DFT results

We ran r2SCAN+rVV10+SOC on ZrMoSe3Te in P3m1 and found that its calculated energy band gap is 0.00 eV.
We ran HSE06 hybrid DFT on Si₂Ge₃C in Imm2, No. 44 (at 5 GPa) and found that its lowest optical phonon frequency at Γ (imaginary shown as negative) is 97.13 cm^-1.
When Rb2BaThS4 in P2/m is calculated with HSE06 hybrid DFT, the calculated Eg (direct) is 3.218 eV.
We ran WC on BaCu2Sn2 in C2/m and found that its mean atomic volume is 23.4 A^3/atom.
We ran r2SCAN meta-GGA on SnPb4Ge5 in R3m and found that its density is 6.951 g/cm³, its mean nearest-neighbor separation is 2.719 angstrom, its a-axis length is 4.457 angstrom, its c is 54.61 angstrom and its mean distance between the lead site and the 4 closest atoms is 2.739 angstrom.
We ran revTPSS on HfSn₂GeO₈ in Cmm2, No. 35 and found that its calculated energy band gap is 2.03 eV.
When HfTiC in Pmn2₁, No. 31 is calculated with PET-OMat-S (machine-learned potential), the modulus of rigidity (Hill average) is 107.8 GPa, the Young's modulus (Voigt–Reuss–Hill average) is 266.4 GPa, the Voigt-Reuss-Hill Poisson ratio ν_VRH is 0.236, the polycrystalline P-wave velocity is 5.928 km s⁻¹, the aggregate shear-wave velocity VS is 3.483 km s⁻¹ and the elastic Debye temperature θD is 467.6 K.
When Zr2Co2Ag in Immm (-0.75% biaxial strain in the (001) plane) is calculated with TM, the mean density of states in a window of roughly ±0.2 eV centred on EF is 0.713 states/eV per atom, the spin polarization ratio near the Fermi energy is 8.26 % and the largest on-site spin moment is 0.589 Bohr magnetons.
When NbGaF₆ in P312, No. 149 (+1.6% biaxial strain in the (0001) plane) is calculated with DFT (PBEsol), the mean clamped-ion dielectric constant is 2.485, the isotropically averaged refractive index n(λ → ∞) is 1.577 and the optical anisotropy Δn (ne − no) is 0.050.
When SrAg₂PbS₄ in I4̄2m, No. 121 (-1.5% uniaxial strain along [100]) is calculated with PET-MAD-S 1.6 (machine-learned potential), the mean atomic volume is 23.6 A^3/atom.
When SrCdO₂ in Pnma, No. 62 is calculated with SevenNet-0 (machine-learned potential), the formation energy from the elements is -1.92 eV/atom.
When KIrS₂ in R3̄m, No. 166 is calculated with optB88-vdW, the average electron effective mass is 0.41 m₀.